compound; space group; method; result
C11H13N5O4S; P-1; r2SCAN+rVV10; computed bandgap 3.20 eV
NaGaSeS; I212121, orthorhombic; r2SCAN+rVV10; "sodium electric field gradient (Vzz) 1.07 ×10²¹ V/m²; EFG asymmetry (Na) 0.52; magnitude of the Na quadrupole coupling constant 2.69 MHz; max. NQR freq. (Na) 1.41 MHz; gallium electric field gradient (Vzz) 3.57 ×10²¹ V/m²; EFG asymmetry (Ga) 0.51"